Computed values

TPSSh gives TiHfGe2O8 (space group I-4, #82) (at a pressure of 8 GPa) a computed Eg of 3.81 eV.
BLYP predicts that GaZn2Pt2 (space group P-3m1, #164) (remark: doubtful: it relaxed to a cell whose proportions differ from the given one's by over 8%) has a cell volume per atom of 17.9 Å3/atom.
WC predicts that Ir5RuCr2 (space group I4/mmm, #139) has a net magnetic moment μ of 0.24 μB per atom.
WC gives CuKCs2F6 (space group Fm-3m, #225) a net magnetic moment μ of 0.20 μB per atom.
GAM predicts that SnPbSSe (space group P2/m, #10) (uniaxial strain ∥ [100]: -1.5%, transverse dimensions constant) has a lowest Γ-point phonon frequency excluding acoustic modes (imaginary reported as negative) of -99.05 cm⁻¹.
r²SCAN0 gives cadmium silicon diphosphide chalcopyrite ((100) plane strained biaxially by +2%, remaining dimensions unchanged) a computed direct band gap of 2.924 eV. Experiment gives unstrained CdSiP2 (I-42d) a smallest direct gap of 2.65 eV (298 K).
DFT-r2SCAN predicts that Nb2N2SO (space group P-1, #2) has a formation energy per atom of -1.40 eV/atom.
DD-RSH-CAM predicts that wolframite-type indium orthovanadate ((001) plane strained biaxially by +3%, remaining dimensions unchanged) has a computed Eg of 3.87 eV.